Calculated properties

| Compound | System | Functional | Remark | log10 of net reaction events per site per second at 150 °C, disregarding competing reactions | log10 of net reaction events per site per second at 250 °C, disregarding competing reactions | log10 of net reaction events per site per second at 350 °C, disregarding competing reactions |
|---|---|---|---|---|---|---|
| a-SiO2 (4.1 OH/nm²) | reaction [C5H9O2]* + Ru(EtCp)2 → EtCp* + [C5H9O2]Ru(EtCp) (Ru(EtCp)2 = bis(ethylcyclopentadienyl)ruthenium) at a full inhibitor layer of pivalic acid (bound by tBuCOOH + OH* → C5H9O2* + H2O; 2.8 per nm²), at a gas pressure of 10 Pa, in a 1.45 nm² simulation cell | transition-state theory on rev-vdW-DF2//r²SCAN+rVV10 | not checked against measurements; from a constrained structure, not a true saddle; one patch of a glass that a learned potential made; the final products' energy is unknown; the slab has a lower form; with estimated vibrations | -52.9 | -43.4 | -37.0 |